Relaxed structures from a DFT study of a recoiling W atom in WSe2; 2H polytype, bonded to 6 Se, 150-atom cell at 0 K, at r2SCAN+rVV10's lattice, 31° from pointing at a bonded neighbour, on a line that passes 1.3 Å from the Se atom 2.2 Å ahead

They can include metastable forms, forms that only their symmetry keeps from distorting, and reference structures, such as a clean host or a free molecule. Many lattices were held, and may come from another functional. Learned potentials proposed many of the starting structures, and made any amorphous part.

A supercell after a recoil (100 Se and 50 W atoms), relaxed in r2SCAN:
150
Lattice="6.6108 5.7251 -13.1797 1.6527 8.5876 13.1797 16.5269 0 0" pbc="T T T"
Se 8.45 6.214 -12.051
Se 21.611 6.744 -11.499
W 9.886 7.532 -10.093
W 8.385 4.702 -10.02
W 11.648 4.816 -9.988
W 14.938 4.841 -9.993
W 18.223 4.837 -9.978
W 21.495 4.808 -9.975
W 13.273 7.704 -10.023
W 16.574 7.704 -9.996
W 19.872 7.606 -9.926
Se 8.093 6.705 -8.641
Se 10.013 3.849 -8.307
Se 6.663 3.875 -8.331
Se 13.297 3.892 -8.317
Se 16.577 3.891 -8.316
Se 19.865 3.868 -8.303
Se 11.637 6.736 -8.321
Se 18.173 6.731 -8.302
Se 14.909 6.761 -8.345
Se 21.419 6.681 -8.227
Se 5.043 4.843 -5.126
Se 8.352 4.846 -5.126
Se 11.645 4.843 -5.114
Se 14.947 4.847 -5.115
Se 18.255 4.851 -5.114
Se 6.694 7.713 -5.132
Se 9.992 7.707 -5.127
Se 13.297 7.712 -5.118
Se 16.602 7.718 -5.114
Se 19.908 7.717 -5.124
Se 8.338 10.566 -5.131
Se 11.647 10.567 -5.124
Se 14.952 10.575 -5.108
Se 18.258 10.577 -5.104
Se 21.565 10.578 -5.117
W 3.389 3.9 -3.456
W 6.702 3.889 -3.463
W 5.04 6.761 -3.471
W 8.342 6.755 -3.461
W 11.644 6.755 -3.456
W 14.947 6.759 -3.455
W 18.259 6.766 -3.456
W 6.69 9.617 -3.46
W 9.991 9.615 -3.461
W 13.297 9.617 -3.451
W 9.996 3.893 -3.447
W 13.295 3.889 -3.45
W 16.599 3.898 -3.45
W 16.603 9.621 -3.444
W 19.915 9.62 -3.449
Se 3.378 1.999 -1.786
Se 6.692 1.99 -1.781
Se 9.995 1.989 -1.773
Se 13.302 1.986 -1.769
Se 16.614 1.992 -1.775
Se 11.646 4.85 -1.784
Se 5.062 4.857 -1.818
Se 8.343 4.852 -1.791
Se 14.936 4.855 -1.797
Se 18.255 4.858 -1.804
Se 6.69 7.709 -1.798
Se 9.99 7.709 -1.794
Se 13.293 7.709 -1.788
Se 16.6 7.711 -1.789
Se 19.919 7.71 -1.794
Se 8.34 10.567 -1.795
Se 11.641 10.566 -1.792
Se 14.947 10.569 -1.78
Se 18.261 10.567 -1.777
Se 21.569 10.568 -1.785
Se 3.576 4.417 1.048
Se 16.401 4.207 1.22
W 1.846 2.845 1.351
Se 18.228 6.96 1.407
Se 5.048 0.984 1.498
Se 8.329 1.018 1.51
Se 11.625 1.012 1.532
Se 6.73 3.884 1.479
Se 10.008 3.888 1.523
Se 11.638 6.73 1.546
Se 8.349 6.754 1.536
Se 5.082 6.871 1.496
Se 14.902 6.854 1.505
Se 6.689 9.616 1.537
Se 13.289 9.6 1.544
Se 16.582 9.669 1.521
Se 19.908 9.665 1.514
Se 11.72 12.335 1.524
Se 14.949 12.466 1.524
Se 18.241 12.487 1.517
Se 21.522 12.46 1.532
Se 13.324 3.836 1.597
Se 9.986 9.581 1.551
Se 8.274 12.408 1.554
W 18.244 5.004 2.928
W 5.061 4.892 3.084
W 8.338 4.831 3.18
W 11.643 4.826 3.213
W 14.966 4.97 3.191
W 6.693 7.719 3.204
W 9.992 7.686 3.216
W 13.273 7.715 3.214
W 19.89 7.744 3.154
W 16.587 7.752 3.168
W 8.326 10.528 3.222
W 11.646 10.511 3.226
W 14.938 10.573 3.205
W 18.246 10.59 3.187
W 21.551 10.561 3.202
Se 3.31 3.852 4.584
Se 16.621 3.873 4.555
Se 6.635 3.891 4.806
Se 13.348 3.868 4.845
Se 5.004 6.73 4.816
Se 18.251 6.749 4.803
Se 9.976 3.875 4.86
Se 8.327 6.724 4.866
Se 11.64 6.725 4.883
Se 14.954 6.809 4.869
Se 6.666 9.601 4.886
Se 9.98 9.58 4.894
Se 13.305 9.605 4.892
Se 16.606 9.631 4.856
Se 19.889 9.613 4.851
Se 3.385 7.708 8.06
Se 6.695 7.711 8.071
Se 9.997 7.707 8.081
Se 13.298 7.709 8.083
Se 16.597 7.716 8.068
Se 5.037 10.569 8.074
Se 8.346 10.56 8.071
Se 11.65 10.566 8.08
Se 14.953 10.563 8.079
Se 18.256 10.569 8.079
W 1.722 6.747 9.715
W 5.04 6.747 9.721
W 8.341 6.754 9.741
W 11.648 6.755 9.746
W 14.955 6.755 9.739
W 3.384 9.612 9.735
W 6.692 9.616 9.739
W 9.997 9.615 9.743
W 13.302 9.616 9.747
W 16.605 9.615 9.746
Se 3.377 7.678 11.367
Se 6.682 7.704 11.4
Se 9.992 7.707 11.409
Se 13.304 7.707 11.41
Se 16.61 7.703 11.404
